DFT results

Task: estimate the r²SCAN result for orthorhombic ScMn2Fe4Ga2Ge2Si2 [Immm].
Answer: E_f -0.3 eV/atom